Calculations on the reaction InMe3 → InMe2* + Me* (dissociative adsorption) on bare (110) face of rutile TiO2 (1.15 nm² supercell) with r2SCAN+rVV10 (remark: sensitive to the slab's thickness) yield a new In-O bond length in the product of 2.13 angstrom and a new C-Ti bond length in the product of 2.12 angstrom. With r2SCAN+rVV10, we obtain for the reaction O-InMe2* + OH → O-InMe(OH)* + Me (ligand's substitution by a radical; following O-H* + InMe3 → O-InMe2* + CH4; the grafted In is bonded to one O and one OH of the surface) on hydroxylated bixbyite In2O3(111), OH_br density = 3.4 nm⁻² (br = bridging) (1.78 nm² supercell) (remark: other bonds change too) a new In-O bond length in the product of 2.06 angstrom.